Calculated properties

Q: What does RPBE//r2SCAN+rVV10 give for the reaction HfI* + F* + HI(g) → HfI2* + HF(g) at a top Hf atom (originally bonded to 5 F and 1 O) on a-HfO2 surface, F surface density 6.7 nm⁻² (1.19 nm² cell) (remark: not checked against measurements; a state may be metastable; one patch of a glass that a learned potential made; the surface is metastable, as it has a lower form)?
A: The ΔE_uptake of the ligand is 0.51 eV.